crystal & space group & system & method & calculated smallest direct gap [eV] \\
\hline
Sc$_{2}$S$_{2}$Se & Immm & +2% uniaxial strain along [001], other dimensions held & DFT (r2SCAN) & 1.982 \\
ordered CaS$_{0.2}$Se$_{0.8}$ & Immm & - & DFT (LDA) & 2.204 \\